tetragonal Mg5GaSn (#123), substitutional cadmium on the gallium site (Cd_Ga), on 1 of 8 sublattice sites | DFT (PBEsol) (remark: doubtful) | electronic DOS in a window of about ±0.4 eV centered on the Fermi energy: 0.292 states/eV per atom